DFT results

Within DFT-PBEsol, a neutral V(Ge) center (5-fold site) in tetragonal Sr₂Ag₄SnGe₃ (space group P4̄m2) (calculated in a cell of 30 atoms) is found to have a DOS within ~0.4 eV of EF of 0.438 states/eV per atom.
SrNiS3 (space group P63/mmc) was studied in DFT (r2SCAN), where its DOS within ~0.4 eV of EF equals 0.392 states/eV per atom.
A neutral Mg-on-Ba antisite in Ba2Mg6Ga3 (space group P31m) (33-atom cell) was studied in DFT (LDA) (remark: doubtful: the cell's symmetry or starting geometry may have kept it from a lower structure), where its DOS within ~0.4 eV of EF equals 0.614 states/eV per atom.
Within rVV10, trigonal W₃VS₄Se₄ (space group P3m1) is found to have a DOS within ~0.4 eV of EF of 0.163 states/eV per atom, a spin polarisation near the Fermi level of -29.49 % and a maximum atom-resolved spin moment of 0.798 Bohr magnetons.
Within DFT (r2SCAN), cubic NiAgAl₂ (space group Fm3̄m) is found to have a DOS within ~0.4 eV of EF of 0.255 states/eV per atom and a NiAl–AgAl mixing energy (Pm3̄m endmembers as reference) of 42.78 meV/atom.
Within rMS-RPBEl, orthorhombic LaHfAu₂Ga₂ (space group Amm2) is found to have a DOS within ~0.4 eV of EF of 0.592 states/eV per atom.
monoclinic Pd₂AsTe (space group P2₁/c) was studied in hybrid DFT (HSE06), where its DOS within ~0.4 eV of EF equals 0.371 states/eV per atom.
Within rVV10, a neutral V(Ta) center in trigonal Hf₂TaSe₄Te₂ (space group P3m1) (calculated in a cell of 36 atoms) is found to have a DOS within ~0.4 eV of EF of 0.293 states/eV per atom.
Within hybrid DFT (HSE06), a W(Ca) center in infinite-layer CaCuO₂ (12.5% W substitution) is found to have a DOS within ~0.4 eV of EF of 0.209 states/eV per atom.
Within DFT (LDA), a neutral Bᵢ center in orthorhombic YCuSi (space group Pmmm) (calculated in a cell of 24 atoms) is found to have a DOS within ~0.4 eV of EF of 0.483 states/eV per atom.
Pt4Ni4Ge5Si3 (space group Cm) was studied in HISS, where its DOS within ~0.4 eV of EF equals 0.227 states/eV per atom.
A Hf(Nb) center in trigonal NbS (space group P3̄m1) (1/18 substitution) was studied in r2SCAN+SOC, where its DOS within ~0.4 eV of EF equals 0.590 states/eV per atom.
Within r2SCAN+SOC, tetragonal TiTa₂W₃ (space group P4/mmm) is found to have a DOS within ~0.4 eV of EF of 1.032 states/eV per atom.
B substituting for C (next to 1 C) in YC2 (space group C2/m) (1 in 16) was studied in rVV10, where its DOS within ~0.4 eV of EF equals 0.215 states/eV per atom.
A Nb(Sc) center (8-fold site) in tetragonal Sc₃Zn₂In (space group P4/mmm) (1/12 substitution) was studied in hybrid DFT (HSE06), where its DOS within ~0.4 eV of EF equals 0.446 states/eV per atom.
A neutral H interstitial in IrRh4Al5 (space group P4/mmm) (40-atom cell) was studied in hybrid DFT (HSE06), where its DOS within ~0.4 eV of EF equals 0.238 states/eV per atom.
Within hybrid DFT (HSE06), an Os(Fe) center (next to 3 Co, 7 Fe and 4 Ga) in rhombohedral Fe₄CoGa₂ (space group R3̄m) (1/16 substitution) is found to have a DOS within ~0.4 eV of EF of 0.317 states/eV per atom, a spin polarisation near the Fermi level of -30.19 % and a maximum atom-resolved spin moment of 3.049 Bohr magnetons.
Within DFT (r2SCAN), monoclinic Ca₂Ir₂InSn₃ (space group Cm) is found to have a DOS within ~0.4 eV of EF of 0.379 states/eV per atom.
Within r2SCAN+SOC, tetragonal ordered Sn₀.₂Ge₀.₈ (space group I4₁/a) is found to have a DOS within ~0.4 eV of EF of 0.024 states/eV per atom.
Within HISS, a neutral V(In) center (10-fold site) in orthorhombic Au₂AgIn₂ (space group Pmmn) (calculated in a cell of 30 atoms) is found to have a DOS within ~0.4 eV of EF of 0.285 states/eV per atom.
tetragonal Sc₄AuZn₃ (space group P4/mmm) was studied in WC, where its DOS within ~0.4 eV of EF equals 0.822 states/eV per atom.
A neutral Co(Fe) center (site 1 of 2) in tetragonal Fe₃Co₄ (space group I4/mmm) (calculated in a cell of 35 atoms) was studied in MS-B86bl, where its DOS within ~0.4 eV of EF equals 0.554 states/eV per atom, its spin polarisation near the Fermi level equals -48.57 %, its net spin magnetic moment per cell equals 78.3 Bohr magnetons and its maximum atom-resolved spin moment equals 2.910 Bohr magnetons.
Within hybrid DFT (HSE06), a neutral Cr-on-Ga antisite in V4Cr3Ga (space group P4/mmm) (32-atom cell) is found to have a DOS within ~0.4 eV of EF of 0.694 states/eV per atom.
A neutral Yᵢ center in tetragonal YAl₆ (space group P4/nbm) (calculated in a cell of 28 atoms) was studied in DFT (r2SCAN), where its DOS within ~0.4 eV of EF equals 0.360 states/eV per atom.
A Pb(Bi) center in hexagonal Ga₃Bi (space group P6₃/mmc) (1/6 substitution) was studied in rMS-RPBEl (remark: doubtful), where its DOS within ~0.4 eV of EF equals 0.363 states/eV per atom.
Within MVS, a Rh(Ir) center in hexagonal CrIr (space group P6̄m2) (1/18 substitution) is found to have a DOS within ~0.4 eV of EF of 0.947 states/eV per atom.
Within DFT (r2SCAN), cubic Ti₄Ni₇AgAl₄ (space group P4̄3m) is found to have a DOS within ~0.4 eV of EF of 0.701 states/eV per atom.
Within DFT (r2SCAN), a neutral Ru(Mo) center (next to 2 C and 1 N) in monoclinic Mo₂Ru₂CN (space group Pm) (calculated in a cell of 36 atoms) is found to have a DOS within ~0.4 eV of EF of 0.601 states/eV per atom.
Within hybrid DFT (HSE06), a Mg(In) center (site 2 of 2) in hexagonal PdIn (space group P6/mmm) (1/18 substitution) is found to have a DOS within ~0.4 eV of EF of 0.340 states/eV per atom.
Within DFT-PBEsol, a Mo(Hf) center (4-fold site) in monoclinic Hf₂Ti₆C₅ (space group Cm) (1/4 substitution) is found to have a DOS within ~0.4 eV of EF of 0.464 states/eV per atom.
Within DFT (r2SCAN), a Sn(Ir) center in tetragonal Ca₂IrCuN (space group P4/mmm) (1/6 substitution) is found to have a DOS within ~0.4 eV of EF of 0.329 states/eV per atom.
Within DFT-PBEsol, orthorhombic CaIrIn₄ (space group Pmma) is found to have a DOS within ~0.4 eV of EF of 0.263 states/eV per atom.